Computed values

We ran revPBE+D3 on WOF$_{4}$ (#2) (remark: D3 may have made this false) and found that its a is 5.242 Å, its lattice parameter b is 8.871 Å, its c-axis length is 8.896 Å, its interaxial angle alpha is 112.25 degrees, its lattice parameter β is 93.12 degrees and its angle between the a and b axes is 93.41 degrees.